{"compound": "m-phase HfO₂ (P21/c) containing yttrium at 6.25% and tantalum at 6.25% of all cations", "system": "film constrained in plane to the (001) net of the polar phase, biaxially strained by -2%, own lowest-energy orientation, alloy modeled by one Hf₂₈Y₂Ta₂O₆₄ SQS", "method": "LDA", "remark": "not checked against measurements", "energy relative to the polar Pca21 film [meV per formula unit]": -32.0}
{"compound": "inward diffusion of N at the Ru(10-10) surface", "system": "the most weakly bound atom of an adsorbed layer of 4.3 N atoms/nm² (3 per cell), with the others left on the surface, from its most stable site on the surface to that up to 2.15 Å deep", "method": "r2SCAN+rVV10 on rescaled rev-vdW-DF2 geometries", "remark": "not checked against measurements", "overall barrier (without zero-point energy) [eV]": 1.61}
{"compound": "interstitial oxygen near the interface between amorphous SiO₂ and the underlying amorphous InGaZnO₄", "system": "depth 5.7 Å in a-InGaZnO₄ from interface 1, coordination: 1 In + 1 O + 1 Zn (q = +2), 2 Ga + 1 In + 1 Zn (q = -2)", "method": "HSE06", "remark": "one site in one model; its depth differs with its charge", "net spin moment (charge state +2) [μB]": 0.00, "length of the O atom's shortest bond, to O (charge state +2) [Å]": 1.412, "intrinsic atomic orbital (IAO) charge of the O atom (charge state +2) [e]": -0.55}
{"compound": "SiH₃N(CH₃)₂* dissociation to N(CH₃)₂* and SiH₃* on Si-precovered, Si-terminated NbSi₂(101̄2) (13.7 added atoms/nm²)", "system": "simulation cell of 1.53 nm² in the surface plane", "method": "r2SCAN+rVV10//rev-vdW-DF2", "remark": "the same calculation in rev-vdW-DF2 missed its lab check on clean surfaces' barriers; the surface itself rearranges; the layer rearranges into a higher form than its reference, and a lower one may exist; the layer has a lower arrangement that the search missed", "reverse activation barrier from the separately adsorbed products [eV]": 1.12}
{"compound": "GaP", "space_group": "F4̄3m, cubic", "system": "P-site Si at a perfect (undissociated) screw dislocation, Burgers vector 1/2⟨110⟩, line along ⟨110⟩, core structure: glide set, reconstructed with a double period, one defect per 15.4 Å of line", "method": "HSE06 on r2SCAN geometries", "remark": "the same calculation in r2SCAN missed its lab check in Si", "binding energy to the dislocation (positive if they attract, charge -1) [eV]": 0.76}
{"compound": "amorphous In-Ga oxide (In:Ga = 1:5)", "system": "Ga atom (bonded to 4 O at 1.82 to 1.91 Å), defect-free, quenched sample 4", "method": "HSE06 on r2SCAN geometries", "remark": "such values missed their lab check; a learned potential made the glass; the sign means little, as η is near 1", "quadrupole coupling C_Q of ⁷¹Ga [MHz]": 23.3}
{"compound": "gaseous 1,4-C6H4F2", "system": "name: 1,4-difluorobenzene", "method": "G0W0@ωB97X-D3(BJ)//ωB97X-D3(BJ)", "binding energy of occupied level 13 (counted from the highest, with levels of like energy grouped) [eV]": 18.7}
{"compound": "hydroxylated (101) face of α-cristobalite SiO₂ with 4.9 OH nm⁻² present as single silanols", "system": "band of the bend of OH bonded to Si (mixed with the Si-O stretch of OH bonded to Si; motion of the slab's own bonds; 2 modes per cell) at the reacting site before the step O-HfI3* + H → O-HfI2* + HI (earlier: HfI4 binds at O-H and loses I as HI), lateral cell size 1.6 nm²", "method": "PBEsol", "remark": "such values missed their lab check in r2SCAN+rVV10; less sure, as it couples to atoms that were held", "harmonic wavenumber (intensity-weighted mean) [cm-1]": 860}
{"compound": "amorphous InGaZnO_x (In/Ga/Zn molar ratio 1/3/6)", "system": "Zn atom (bonded to 4 O; 2.91 Å from the defect) at an O vacancy holding one H (charge +1; as H on metal; the missing O was bonded to 1 Ga and 2 Zn; nearest metals Zn at 1.8 Å, Ga at 1.8 Å, Ga at 2.8 Å, Zn at 2.9 Å and Zn at 3.4 Å)", "method": "r2SCAN", "remark": "not checked against measurements; a learned potential made the glass; without the cell's charged background, about 0.2 eV higher per unit of positive charge; with the core hole its sign may differ", "initial-state Zn 1s binding-energy shift (relative to its element's mean in the defect-free film) [eV]": 0.43, "initial-state Zn 1s binding-energy shift (relative to the same atom without the defect) [eV]": 0.49}
{"compound": "the aqueous cleavage of the Ge-Ge bond of Ge(GeH3)(OH)2-GeH3 (a cluster model of germanium) by HF", "system": "2 further explicit waters, etchant at 1 mol/L, direct path with no adduct", "method": "LC-ωPBE-D3(BJ)/SMD//B3LYP-D4", "remark": "this method missed its lab check", "Gibbs energy of the reactant complex relative to the separated reactants (25 °C) [kJ/mol]": 17.8, "Gibbs energy of the first transition state relative to the separated reactants (Ge-F forms, Ge-Ge breaks and 2 H transfers, 25 °C) [kJ/mol]": 157.1, "Gibbs energy of the intermediate relative to the separated reactants (with the bond broken and a new group on the center, 25 °C) [kJ/mol]": 143.9, "Gibbs energy of the product complex relative to the separated reactants (25 °C) [kJ/mol]": 1.7}
{"compound": "pre-reactive complex in the gas-phase insertion reaction of SiH(CH₃)₃ with GeH₂ to give CH₃Si(CH₃)₂GeH₃", "system": "multiplicity: singlet", "method": "r2SCAN-D4//ωB97X-D3(BJ)", "remark": "not checked against measurements", "enthalpy at 298 K relative to the separated reactants [kJ/mol]": -70.2}
{"compound": "diamond-cubic Ge", "space_group": "Fd-3m", "system": "C on Ge's site next to S on Ge's site, in its lowest form at each charge", "method": "HSE06", "transition level above the valence band top at a hydrostatic volume change of -1.5% (+1/0) [eV]": 0.230, "transition level above the valence band top at a hydrostatic volume change of +1.5% (+1/0) [eV]": 0.245, "transition level above the valence band top at -2% biaxial strain in the (001) plane in the most favourable orientation (+1/0) [eV]": 0.118, "transition level above the valence band top at +2% biaxial strain in the (001) plane in the most favourable orientation (+1/0) [eV]": 0.067, "transition level above the valence band top at -1% strain under uniaxial stress along [110] in the most favourable orientation (+1/0) [eV]": 0.161, "transition level above the valence band top at +1% strain under uniaxial stress along [110] in the most favourable orientation (+1/0) [eV]": 0.193}
{"compound": "dissociation of adsorbed SiI into adsorbed I and Si on Si-terminated HfSi(210), lattice axes ordered b < c < a", "method": "harmonic transition-state theory on optB88-vdW//rev-vdW-DF2", "remark": "the same calculation in rev-vdW-DF2 missed its lab check on barriers", "log10 of the forward rate constant in s⁻¹ (200 °C)": 11.2, "log10 of the forward rate constant in s⁻¹ (300 °C)": 11.4, "log10 of the forward rate constant in s⁻¹ (400 °C)": 11.5, "log10 of the backward rate constant in s⁻¹ (300 °C, per site at unit coverages)": 8.3}
{"compound": "interstitial O near the interfaces of the HfO₂/SiO₂/Si(110) structure", "system": "SiO₂/Si(110) interface 1 (upper Si face), 0.0 Å into the a-SiO₂, bound to 2 Si in the +2 charge state and 2 Si in the 0 state", "method": "r2SCAN", "remark": "one site in one model; shallow levels aren't counted", "stable charge across the gap of Si [e]": 0.00}
{"compound": "reaction Al(N(CH3)2)2(acac)* → Al(N(CH3)2)2* + acac* on Al-terminated NiAl(100)", "system": "acac: acetylacetonate", "method": "optB88-vdW//rev-vdW-DF2", "remark": "this method puts whole depositions too far uphill", "reaction energy (each species adsorbed separately) [eV]": -0.12}
{"compound": "orthorhombic Hf₀.₅Zr₀.₅O₂ slab between the (111) surfaces of two TiN electrodes", "system": "added F atom (bonded to 1 Zr at 2.15 Å and 3 Ti at 2.18 to 2.22 Å; 1.1 Å outside the electrode's outer plane that the polarization points towards) at F on O's site (1.1 Å outside the electrode's outer plane that the polarization points towards) in a stack", "method": "LAK ΔSCF on r2SCAN geometries", "remark": "atoms' shifts narrowly missed their lab check; one small model of the interface; includes a wider rearrangement of the stack; atoms move off their sites; the stack's own moments are left out; the oxide's binding energies are probably too high", "core-level F 1s binding energy (from the Fermi level, calibrated to one measured line) [eV]": 687.18}